Simulation summary

1. V_O with added N near the a-Al2O3/a-InGa3Zn2O8 interface, 0.7 Å into the amorphous Al2O3 from interface 1: HISS (remark: one site in one model; shallow levels aren't counted; includes a wider rearrangement of the stack; a charge that is stable in HSE06 wasn't tried in r2SCAN; its depth differs with its charge) preferred charge state for a Fermi level at the valence band top of amorphous InGa3Zn2O8 3 e, q(E_F = E_CBM), a-InGa3Zn2O8 -1 e
2. O-vacancy defect near the interface of an amorphous HfO2 film on amorphous InGa3Zn2O8, 6.3 Å into the amorphous InGa3Zn2O8 from interface 1: HSE06 hybrid DFT (remark: one site in one model; shallow levels aren't counted; a nearby site is lower; a lower state of another sort isn't counted; a lower structure may be missing) preferred charge state for a Fermi level at the valence band top of amorphous InGa3Zn2O8 2 e, q(E_F = E_CBM), a-InGa3Zn2O8 0.00 e